Computed values

Q: What does r2SCAN+rVV10 give for tetragonal magnesium gallium aluminum selenide MgGaAlSe4 (space group I-4, tetragonal) (at 300 K)?
A: The lattice thermal conductivity κ_L is 7.6 W/(m·K), the lattice thermal conductivity without isotope scattering is 7.8 W/(m·K), the phonon thermal conductivity for a grain size of 100 nm is 4.0 W/(m·K), the lattice thermal diffusivity α_L is 5.0 mm²/s, the constant-volume volumetric heat capacity ρc_v is 1.52 MJ/(m³ K) and the anharmonic linewidth/frequency (heat-capacity-weighted, %) is 0.84.

Q: What does r2SCAN give for tetragonal calcium lanthanum aluminum oxide CaLaAlO4 (space group I4mm, tetragonal) (at 300 K)?
A: The lattice thermal conductivity along the a axis is 7.7 W/(m·K), the lattice thermal conductivity κ_l in the b direction is 7.7 W/(m·K) and the κ_ph ∥ c is 4.9 W/(m·K).